uncoated rutile-phase TiO2(110), ordered monolayer of the sulfonic acid C12H26O3S (R-SO3H → RSO3* + H*, R = dodecyl, H* on a surface anion) by r2SCAN+rVV10 on rev-vdW-DF2 geometries (remark: this kind of calculation missed its lab check; sensitive to the slab's thickness; at one density or more, not every molecule is bonded to the surface; at one density or more, protons moved, so the layer isn't quite the equation's product) → optimal packing density among 2.61, 3.49 and 5.23 (lowest energy per molecule) 2.61 molecules/nm²
4H-carborundum, Si_C-O_i associate, 4H polytype, charge -2, on the C site with 4 Si at 1.88 to 1.90 Å, atom: O with 4 Si at 1.74 to 2.21 Å, part of the defect by PBEsol ΔSCF on r2SCAN geometries (remark: such values missed their lab check) → O 1s XPS chemical shift vs. O on the C site (q = +2) -5.11 eV
insertion reaction HfF4 + SiHCl → Hf(SiHClF)F3 in the gas phase by CCSD(T)//ωB97X-D3(BJ) (remark: the same calculation in ωB97M-V missed its lab check on activation energies; its basis overbinds saddles with such heavy atoms, so the barrier is probably too low) → H(TS) − ΣH(isolated starting reactants) at 298 K for step 2 of 2 on the singlet path -74.6 kJ mol⁻¹
Co(CO)3(NO) adsorbate on the CoSi(100) slab with mixed Co–Si termination and a pre-existing adlayer of 3.4 CO units per nm², 1.17 nm² surface supercell by rev-vdW-DF2 (remark: an adsorbed state may be short-lived; it may split as it lands) → maximum C-O bond length within the adsorbate 1.17 angstrom, length of the Co–N bond in the adsorbed state 1.82 angstrom, length of the N–O bond in the adsorbed state 1.34 angstrom
aminated monoclinic HfO2(001), with 3.8 bridging NH2 and 3.8 bridging OH per nm², F atom (bonded to Si; accepting an H bond from N) of intact adsorbed SiF4, coverage 0.95 per nm² by PBEsol ΔSCF on r2SCAN+rVV10 geometries (remark: not checked against measurements; the surface is metastable, as it has a lower form) → F 1s BE shift (reference: F attached to Si in SiF4 vapor) -3.75 eV
amorphous In-Ga-Zn oxide (In:Ga:Zn = 1:3:2), O atom (neighbours Ga at 1.81 Å (which has 4 O), Ga at 1.82 Å (3 O); 3.04 Å from the defect) at an O vacancy with one H 3.6 Å away (charge 0; as H on metal; the missing O was bonded to 1 Ga and 3 Zn; the metals nearest to the vacant site are Zn at 1.4 Å, Ga at 1.8 Å, Ga at 3.2 Å, Zn at 3.4 Å and Ga at 3.6 Å) by LAK on r2SCAN geometries (remark: a learned potential made the glass; this form is never the stable one in HSE06) → s contribution to the local spin moment in the PAW sphere 0.002 electrons, p contribution to the atom's net spin in its projector augmented-wave (PAW) sphere 0.052 electrons
rocksalt Al0.67Sc0.33N co-doped with 8.33% Si on the cation sublattice and 8.33% C on the anion sublattice, unstressed, disorder represented by a single Al28Sc16Si4C4N44 quasirandom cell by r2SCAN+rVV10 → Bader charge of Al (average) 2.52 e, Bader charge of Sc (average) 1.88 e, Bader charge of Si (average) 2.94 e, Bader charge of N (average) -2.31 e, Bader charge of C (average) -2.74 e
the reaction Ru(acac)2(CO)2* → Ru(acac)2(CO)* + CO* on Ru(0001) precovered with 3.8 NH per nm², 1.59 nm² cell, acac: acetylacetonate by rev-vdW-DF2 (remark: this method missed its lab check on clean surfaces' barriers) → intrinsic activation energy of the surface step, from the adsorbed reactant 0.15 eV, ΔETS relative to the clean surface (gas-phase reference for both) 0.61 eV
Cl on O's site in a stack of amorphous HfO2 between TiN(001) electrodes, 2.4 Å from the outermost electrode layer at interface 1, site with 2 Hf + 1 Ti nearest neighbours, areal density 8.6×10¹³ cm⁻² by HSE06 (remark: one site in one model) → electron transfer to the electrode from the defect (QTAIM/Bader), number of electrons 0.47, Bader effective charge of the Cl atom (negative = electrons gained) -0.72 e
amorphous InGaZnO4 with 6.9 OH per nm², band of the O-H stretch of hydrogen-bonded OH bonded to Ga and In (one mode per cell) at the reacting site before the step O-H* + MoO2Cl2 → O-MoO2Cl* + HCl, 1.2 nm² cell by r2SCAN+rVV10 (remark: one small patch, and a learned potential made the glass) → mean length of the bonds involved in the stretch 0.983 angstrom, Cartesian IFC between the bonded atoms in the bond direction 40.0 eV/Å², length of the H···O hydrogen bond 1.81 angstrom
F interstitial at the NiAl(110)/BLG CSL interface, solute density one per 1.04 nm², 9:20 coincidence cell, 30° rotation, graphene strained by 0.8% and -1.2% by rev-vdW-DF2 (remark: the same calculation in r2SCAN missed its lab check; an idealized interface, with no sites tried inside the graphene) → Rice-Wang change in work of separation per solute atom, solute on the NiAl fracture surface (negative if embrittling) -0.31 eV
CoSi2 (cobalt disilicide) [Fm-3m], fluorite structure, (110)[001] shear, other stress components relaxed by GGA-PBEsol (remark: past the first instability in r2SCAN) → shear force per unit deformed area at 31.5% shear strain 20.0 GPa, shear force per unit deformed area at 33.2% shear strain 20.1 GPa, shear force per unit deformed area at 35% shear strain 20.0 GPa, shear force per unit deformed area at 38.5% shear strain -6.00 GPa
substrate-free Hf0.5Zr0.5O2 film with a thickness of 6 cation layers, cut parallel to the (001) plane of the polar Pca21 crystal, c-axis polar, Hf and Zr planes alternating, (1×2) cell, 2 OH⁻ adsorbed at the positive polar face and 2 H⁺ at the negative polar face, 2 Lu substituted for Hf and 1 O vacancy in each 53 Å² cell, dopants in the first cation layer of the positive polar face by LDA on r2SCAN+rVV10 geometries (remark: not checked against measurements; includes a lasting rearrangement of the host; sensitive to the arrangement of H) → change in vacuum-level offset upon doping (positive-polarization face minus negative-polarization face) 0.42 eV
the gas-phase protolysis RuOF4 + HI → RuOF3I + HF by r2SCAN-D4//ωB97X-D3(BJ) (remark: the same calculation in ωB97M-V missed its lab check on transition metals' reaction enthalpies) → ΔrH(298 K) -66.3 kJ mol⁻¹
encounter complex for gas-phase conversion of MoF5 and SiH2I2 into MoF4I and SiH2FI by ligand exchange, S = 1/2 by ωB97X-D3(BJ) → entropy minus the summed entropies of the isolated reactants, all at 1 bar and 298 K -165.6 J/(mol K), total Hirshfeld charge of the reactant 1 fragment -0.23 e, sum of atomic spin populations over the first reactant 0.99
ordered Hf0.5Zr0.5O2 [Pc], C_O-Mg_Hf associate, polar orthorhombic phase, Hf and Zr in alternate (001) planes, charge +1, spin 1/2, on the O site with 2 Hf and 1 Zr at a mean 2.11 Å, about C1 symmetry, nucleus: Mg with 6 O at 1.95 to 2.31 Å and 1 C at 2.23 Å, part of the defect, 2.23 Å from the atom with the most spin by PBEsol on HSE06 geometries (remark: this charge is never the stable one; the isotropic part lacks core polarization) → A_iso(²⁵Mg) 0.32 MHz, ²⁵Mg axial hyperfine parameter b (A∥ = a + 2b) -0.51 MHz